r²SCAN gives RuSbAs [P21/c] a formation energy of -0.35 eV per atom.
RPBE gives Cu3Au-type ZrIr3(111) surface an adsorption energy of O by RPBE of -0.30 eV, an adsorption energy of OH by RPBE of -0.64 eV and an adsorption energy of O less that of OH by RPBE of 0.34 eV.